Crystal & Symmetry & System & Functional & Magnetization M [μB per atom] & experimental value \\
\hline
BaSrCr2O6 & #225 & - & PBE & 0.00 & - \\
RuPBr & P-6m2 & - & r2SCAN & 0.64 & - \\
RuCoAl & #63 & - & PBEsol & 0.63 & - \\
L10 FeNi & - & (001) in-plane biaxial strain of +2%, no out-of-plane cell relaxation & RPBE & 1.66 & unstrained Fe0.5Ni0.5 (alloy, Fm-3m): saturation moment per atom = 1.56 μB (single crystal, 300 K, disordered, volume magnetization) \\